1. SrHg$_2$ (P6/mmm, no. 191): PET-MAD-S 1.6 (machine-learned potential) shear modulus (Hill average) 14.97 GPa, Young's modulus (Hill average) 38.88 GPa, elastic constant C11 72.89 GPa, elastic constant C12 39.48 GPa, elastic constant C13 17.02 GPa, elastic constant C33 32.81 GPa